Simulation summary

formula, space group, theory, atomic volume [Å³/atom]
Sr2SI2, C2/m, r2SCAN+D3(BJ), 36.9